First-principles data

vdW-DF predicts that VTiC2 [R-3m] (+2% (11-20) biaxial strain) has an average DOS within approximately ±0.2 eV of the Fermi level of 0.451 states/eV per atom and an average vF of 3.810 10⁵ m/s.